First-principles data

AFQMC on cohesion (against r2SCAN) run on Li5YO4 (P2/m) finished: correction by AFQMC to the cohesive energy = 0.07 eV per atom
r²SCAN run on BaSiO3 (P-1) finished: bulk modulus = 66 GPa
the RPA on a second structure type (on r2SCAN's orbitals) run on RbAgTe (P63/mmc) finished: relative energy of the half-Heusler form by the RPA = 252 meV per atom, absolute RPA energy difference from the half-Heusler form = 252 meV per atom
r2SCAN+rVV10 run on RuO4 (P-43n) finished: shear modulus = 12 GPa, Young's modulus = 29 GPa